When ordered In0.75Ga0.25Se (Pm) is calculated with HSE, the theoretical bandgap is 1.12 eV.
We ran RPBE on a (010)-oriented surface of WTa (Cmmm) (9.2 Å thin film) and found that its electron work function is 4.64 eV.
When the neutral point defect V(P) in ZnLaPO (Pmmn) ((100) biaxial strain ε = +0.5% (indexed on the ordered crystal's axes), 32 atoms per cell, elemental reference states) is calculated with r²SCAN (remark: doubtful: it includes the strain energy of another functional's geometry), the E_form is 2.73 eV.
We ran r2SCANh on Be3CdSSe3 (R3m) and found that its theoretical largest spacing between adjacent energy levels near the Fermi level is 3.597 eV and its theoretical gap between the highest occupied and lowest unoccupied levels is 3.597 eV.
When a (311)-oriented surface of body-centered cubic vanadium (5.9 Å thin film) is calculated with GGA-PBE, the DOS near EF (about ±0.2 eV) is 1.677 states/eV per atom.
When D03 W3Ta is calculated with GGA-PBEsol, the enthalpy of formation is -0.09 eV per atom.
We ran GGA-PBE on ordered Sn0.25Ge0.75 (I-42d) and found that its DOS near EF (about ±0.4 eV) is 0.468 states/eV per atom.
When a (110)-oriented surface of LaSO (Cmce) (8.1 Å thin film) is calculated with r²SCAN, the electron affinity (EA) is 1.60 eV.
When a (110)-oriented surface of η-Sn4Au (Ccce) (8.5 Å thin film) is calculated with PET-OMat-S (machine-learned potential), the surface energy σ is 0.36 J m-2.
When the point defect Zn(In) in InHg (R-3m) (with 25% zinc) is calculated with GGA-PBE, the DOS near EF (about ±0.4 eV) is 0.426 states/eV per atom.
We ran optB88-vdW on a sheet of HfSnS2Se2 (Pm) (1 layer) and found that its theoretical bandgap is 0.00 eV.
When a (001)-oriented surface of alpha-tantalum (16.6 Å thin film) is calculated with EAM (force field), the surface energy σ is 2.28 J m-2. Measurements on Ta (Im-3m) find a mean surface energy of 2.5 J/m² (at the melting point).
When SnRuBa2O6 (P4/mmm) is calculated with r²SCAN, the DOS near EF (about ±0.4 eV) is 0.187 states/eV per atom and the degree of spin polarisation around EF is -70.02 %.
We ran HSE on Ge2BiSbTe5 (Cm) (remark: doubtful: it includes the strain energy of another functional's geometry) and found that its Ge2Sb2Te5–Ge2Bi2Te5 mixing energy (Cm endmembers as reference) is 1.140 meV atom⁻¹.
When a (11-20)-oriented surface of 2H-copper scandium oxide (8.0 Å thin film) is calculated with GGA-PBEsol, the mean nearest-neighbour (NN) spacing is 1.882 Å, the slab thickness between the outermost nuclei is 6.277 Å and the shortest interatomic distance d_min is 1.819 Å.
When F substituting for N (site 4 of 6) in HfZrTiN3 (P3m1) (16.7% F) is calculated with WC, the DOS near EF (about ±0.4 eV) is 0.442 states/eV per atom.
We ran r²SCAN on ordered Sn0.5Ge0.5Te0.25Se0.75 (Cm) and found that its cell volume per atom is 27.1 Å3/atom.
We ran GGA-PBE on AlGaIn4P6 (Cm) and found that its CBM effective mass is 0.08 mₑ.
When a neutral O vacancy in RuO2 (P42/mnm) (24-atom cell) is calculated with GGA-PBE, the DOS near EF (about ±0.4 eV) is 0.688 states/eV per atom.
We ran GGA-PBEsol on a neutral Au vacancy in L12 AuCu3 (Pm-3m) (32-atom cell, Cu-rich) and found that its E_form is 1.58 eV.
When the point defect Sn(Ga) in ordered CuGa0.5Al0.5O2 (P-3m1) (sublattice concentration 1/4) is calculated with MACE-MPA-0+D3(BJ) (machine-learned potential), the energy of substitution is 1.77 eV.
We ran GGA-PBE on a (111)-oriented surface of alpha-iron (7.4 Å thin film) (remark: doubtful) and found that its DOS near EF (about ±0.2 eV) is 1.130 states/eV per atom.
When the point defect Ti(Al) in AlBNP (P-6m2) (+1.5% biaxial strain in the (0001) plane (indexed on the ordered cell), 8.33% Ti doping) is calculated with r²SCAN, the theoretical largest spacing between adjacent energy levels near the Fermi level is 0.842 eV and the theoretical gap between the highest occupied and lowest unoccupied levels is 0.000 eV.
We ran GGA-PBEsol on a neutral N interstitial in Pd (Fm-3m) (27-atom cell) (remark: doubtful) and found that its DOS near EF (about ±0.4 eV) is 1.358 states/eV per atom.
We ran MACE-MPA-0 (machine-learned potential) on the neutral point defect V(In) in InCu2ScO4 (P-3m1) (referenced to the elemental phases, 32 atoms per supercell, biaxial ε∥ = -1% in (0001)) and found that its E_form is 5.07 eV.
We ran r2SCAN+D3(BJ) on the point defect Cl(S) (site 3 of 3) in ordered W0.4Mo0.6S0.6Se1.4 (Cm) (sublattice concentration 1/6) and found that its a-axis lattice constant is 13.00 Å, its lattice constant b is 3.267 Å, its c-axis lattice parameter is 14.72 Å, its doped-site bond distance d_avg, averaged over the 3 nearest neighbours is 2.529 Å and its ΔV_atom/V_atom is 0.350 %.
When BiY3O4S2 (Amm2) is calculated with HSEsol, the theoretical bandgap is 3.23 eV.
We ran PW91 on the neutral point defect Ti(Ag) in TiAgSc2N4 (P-6m2) (cell size N_atoms = 32) and found that its DOS near EF (about ±0.4 eV) is 0.163 states/eV per atom.
We ran HSEsol on a (010)-oriented surface of sodium cuprate(III) (C2/m) (8.3 Å thin film) and found that its theoretical bandgap is 1.44 eV.
When Al substituting for Fe in VFeB2 (Amm2) (1 in 7) is calculated with GGA-PBE, the a-axis lattice constant is 2.942 Å, the lattice constant b is 3.042 Å, the c-axis lattice parameter is 7.788 Å, the doped-site bond distance d_avg, averaged over the 7 nearest neighbours is 2.273 Å and the ΔV_atom/V_atom is 1.128 %.
We ran WC on the point defect Sn(In) (next to 6 Sb) in indium antimonide (Cmcm) (sublattice concentration 1/12) and found that its DOS near EF (about ±0.4 eV) is 0.412 states/eV per atom.
We ran HSE06@PBE on a two-dimensional (2D) nanosheet of ordered W0.5Mo0.5O2 and found that its theoretical largest spacing between adjacent energy levels near the Fermi level is 1.934 eV and its theoretical gap between the highest occupied and lowest unoccupied levels is 1.934 eV.